Computed values

Compound, Space group, Theory, m_e* [m₀]
Sr4TeSe3, Pm-3m, DFT-PBE, 0.36